Simulation summary

DD-r²SCANH run on Cs2CaCd2Se4 (space group C2/m), -3% biaxial strain in the (010) plane finished: theoretical smallest direct gap = 3.070 eV